Simulation summary

| Formula | Space group | Method | Result | experiment |
|---|---|---|---|---|
| MnO | P3 | r2SCAN+U | mass density 4.44 g/cc; decomposition energy (negative if stable) 57 meV/atom | MnO (manganosite, Fm-3m): density = 5.4 g/cm³ |
| monoclinic Lu2NiHfO6 | P21/c | r2SCAN+U | mass density 9.70 g/cc | - |
| hexagonal CaPt | P63/mmc | r2SCAN meta-GGA | mass density 8.11 g/cc; decomposition energy (negative if stable) -11 meV/atom; cohesion energy 4.85 eV/atom; DOS(E_F) 0.31 per eV per atom | - |
| cubic Ge(SeO3)2 | Pa-3 | r2SCAN meta-GGA | mass density 4.57 g/cc; decomposition energy (negative if stable) 5 meV/atom; cohesion energy 4.00 eV/atom | density = 4.64 g/cm³ (β, cubic, single crystal, X-ray density from lattice parameters) |
| CaBePH | P3m1 | r2SCAN+rVV10 | mass density 2.51 g/cc; decomposition energy (negative if stable) -101 meV/atom; cohesion energy 3.91 eV/atom | - |
| hexagonal LiCuTe | P63mc | r2SCAN+rVV10 | mass density 5.92 g/cc; cohesion energy 3.34 eV/atom | - |
| orthorhombic CoCl2 | Pnnm | r2SCAN+rVV10 | mass density 3.71 g/cc; decomposition energy (negative if stable) 32 meV/atom; cohesion energy 3.58 eV/atom | CoCl2 (R-3m): density = 3.356 g/cm³ (given as specific gravity), cohesive energy = 3.47 eV per atom |
| orthorhombic LiLaSiO4 | Pna21 | r2SCAN meta-GGA | mass density 4.54 g/cc; decomposition energy (negative if stable) 5 meV/atom; cohesion energy 6.30 eV/atom | - |
| trigonal CaCu2S2 | P-3m1 | r2SCAN+rVV10 | mass density 4.55 g/cc; decomposition energy (negative if stable) 16 meV/atom; cohesion energy 4.44 eV/atom | - |
| La2NiBi | Pnma | r2SCAN meta-GGA | mass density 7.73 g/cc; cohesion energy 4.49 eV/atom | - |
| tetragonal Ta2WOs5B2 | P4/mbm | DFT (PBE) | mass density 18.57 g/cc; decomposition energy (negative if stable) 36 meV/atom; cohesion energy 8.24 eV/atom; DOS(E_F) 0.23 per eV per atom | - |
| CaHg2CdF6 | P4/nmm | DFT (PBEsol) | mass density 7.26 g/cc | - |
| monoclinic Rb2AgInF6 | C2/c | r2SCAN meta-GGA | mass density 4.46 g/cc; decomposition energy (negative if stable) 40 meV/atom; cohesion energy 3.77 eV/atom | - |
| trigonal AgScSe2 | P-3m1 | r2SCAN+rVV10 | mass density 6.00 g/cc; cohesion energy 4.47 eV/atom | AgScSe2 (orthorhombic, AgErSe2 type, P212121): density = 5.33 g/cm³ (X-ray density) |
| K5InTe4 | I-4 | r2SCAN+rVV10 | mass density 3.06 g/cc; cohesion energy 2.78 eV/atom | - |
| tetragonal Ni7Te4 | P-4m2 | r2SCAN meta-GGA | mass density 8.87 g/cc; decomposition energy (negative if stable) 108 meV/atom; cohesion energy 3.82 eV/atom; DOS(E_F) 0.74 per eV per atom | - |
| monoclinic MnNb2S4 | Cc | r2SCAN+rVV10 | mass density 4.97 g/cc; decomposition energy (negative if stable) -20 meV/atom; cohesion energy 5.49 eV/atom | Mn0.5NbS2 (alloy, hexagonal): density = 4.71 g/cm³ |
| tetragonal MnV2F6 | P42/mnm | r2SCAN+U | mass density 3.92 g/cc; decomposition energy (negative if stable) 2 meV/atom | - |
| hexagonal Y5Sn3 | P63/mcm | r2SCAN meta-GGA | mass density 5.80 g/cc; decomposition energy (negative if stable) -84 meV/atom; cohesion energy 4.66 eV/atom; DOS(E_F) 0.51 per eV per atom | - |
| monoclinic Ba2LaBiO6 | P21/c | r2SCAN meta-GGA | mass density 7.00 g/cc; decomposition energy (negative if stable) -84 meV/atom; cohesion energy 5.33 eV/atom | - |
| triclinic Re3S4Br | P-1 | DFT (PBE) | mass density 6.36 g/cc; decomposition energy (negative if stable) 20 meV/atom; cohesion energy 5.21 eV/atom | - |
| orthorhombic Ba3Au4Se4F2 | Fmmm | r2SCAN+rVV10 | mass density 8.13 g/cc; decomposition energy (negative if stable) 24 meV/atom; cohesion energy 4.40 eV/atom | - |
| hexagonal YMn6AlGe5 | P-6m2 | r2SCAN meta-GGA | mass density 6.80 g/cc; decomposition energy (negative if stable) 48 meV/atom; cohesion energy 3.87 eV/atom; DOS(E_F) 0.48 per eV per atom | - |
| monoclinic Li10Fe9O19 | C2/m | r2SCAN+U | mass density 4.30 g/cc; decomposition energy (negative if stable) 9 meV/atom | - |